| compound | space group | functional | remark | formation energy [eV per atom] |
|---|---|---|---|---|
| NbPt2Zn3 | P4/mmm | r²SCAN+rVV10 | - | -0.43 |
| ordered Mo$_{0.5}$W$_{0.5}$Al$_2$ | Cmmm, orthorhombic | PET-MAD-S 1.6 (machine-learned potential) | - | -0.08 |
| ordered Na$_{0.5}$Li$_{0.5}$AlTe$_2$ | I-4, tetragonal | DFT (PBEsol) | - | -0.63 |
| Hg$_2$CdTe$_3$ | Imm2, orthorhombic | mBEEF | - | -0.35 |
| NaAlGe | F-43m, cubic | r2SCAN meta-GGA | - | -0.12 |
| Au$_{10}$ZnAg | C2/m, monoclinic | BEEF-vdW | - | -0.05 |
| Ti₂CuB₂ | Cmmm | HSE06 hybrid DFT | - | -0.72 |
| ordered Mg$_{0.25}$Cd$_{0.5}$Zn$_{0.25}$Se | Cm, monoclinic | MACE-MPA-0 (machine-learned potential) | - | -0.80 |
| CdHg3S3Te | Pmn21 | PET-OMat-S (machine-learned potential) | - | -0.24 |
| Cd4Se2STe | Cmmm | rSCAN | doubtful: it includes the strain energy of another functional's geometry | -0.56 |
| Sc$_3$Si$_2$ | P4/mbm, tetragonal | r2SCAN meta-GGA | - | -0.79 |
| Al3N2P | P31m | PET-OMat-S (machine-learned potential) | - | -0.95 |
| ordered Ba$_{0.5}$Sr$_{0.5}$Nb$_2$O$_6$ | P2/m, monoclinic | WC | doubtful: it includes the strain energy of another functional's geometry | -3.02 |
| AgHfZn$_4$ | P6/mmm, hexagonal | rev-vdW-DF2 | doubtful: it includes the strain energy of another functional's geometry | -0.15 |
| ordered Si$_{0.625}$Ge$_{0.375}$ | P1, triclinic | optB88-vdW | - | 0.19 |
| BaCdPH | P63mc | DFT (PBEsol) | - | -0.66 |